Calculated properties

| Compound | System | Functional | Remark | Result |
|---|---|---|---|---|
| adsorbed Si(CH₃)(OC(CH₃)(CHC(CH₃)(O))) on ruthenium (0001) | - | optB88-vdW//rev-vdW-DF2 | the same calculation in rev-vdW-DF2 missed its lab check | formation energy with CH₄(g), SiH₄(g), H₂O(g) and H₂(g) as reference species 2.04 eV |
| cyclo[CCH(O)CHCHCHCH2] adsorbed on Rh(211) | - | rev-vdW-DF2 | this method missed its lab check | ΔE_f (vs. H₂O(g), CH₄(g), H₂(g)) 5.35 eV |
| Mo adatom on C-precovered Mo(321) (7.2 C/nm²) | 1.11 nm² surface supercell | rev-vdW-DF2 | this method missed its lab check on clean surfaces; the surface itself rearranges | ΔE_f (reference: Mo(s)) -0.79 eV; change in adsorbate binding energy from the clean surface (positive = weakened, negative = strengthened) -1.31 eV |